Computed values

Q: What does HSE06 give for H_i near the SiO2/4H-SiC interface, polar (0001) and (000-1) faces (4.1 Å into the amorphous SiO2 from interface 2, the C face, (000-1), of 4H-SiC against SiO2, bonded to 1 O at charge +1, bonded to 1 Si at charge -1) (remark: one site in one model)?
A: The net spin moment of the cell at charge +1 is 0.00 μB, the closest-neighbor bond length of the H atom, to O, charge state +1 is 0.989 angstrom and the Q(H) from IAO analysis, charge state +1 is 0.43 e.

Task: estimate the HSE06+D3(BJ) result for an interstitial H atom close to the interface of amorphous HfO2 with single-layer WS2 (0.4 Å into the monolayer WS2 from interface 2, bonded to 1 O at charge +1, bonded to 1 Hf at charge -1) (remark: one site in one model).
Answer: net spin moment of the cell at charge -1 0.00 μB, closest-neighbor bond length of the H atom, to Hf, charge state -1 1.898 angstrom and Q(H) from IAO analysis, charge state -1 -0.36 e

Task: estimate the HSE06 result for O-deficient site (V_O) with added N close to the a-Al2O3/a-InGaZnO4 interface (z = 0.2 Å into amorphous InGaZnO4, with z = 0 at interface 1) (remark: one site in one model).
Answer: net spin moment of the cell at charge +4 1 μB, closest-neighbor bond length of the N atom, to O, charge state +4 1.275 angstrom, Q(N) from IAO analysis, charge state +4 0.13 e and largest Hirshfeld-projected spin on any one atom, an N atom, charge state +4 0.49 μB

Task: estimate the HSE06 result for H_i near the Si3N4/Al0.25Ga0.75N interface, both polar faces of Al0.25Ga0.75N (3.6 Å into the Al0.25Ga0.75N from interface 1, the metal face, (0001), of Al0.25Ga0.75N against Si3N4, bonded to 1 N at charge +1, bonded to 1 Al + 2 Ga at charge -1) (remark: one site in one model).
Answer: net spin moment of the cell at charge +1 0.00 μB, closest-neighbor bond length of the H atom, to N, charge state +1 1.011 angstrom and Q(H) from IAO analysis, charge state +1 0.25 e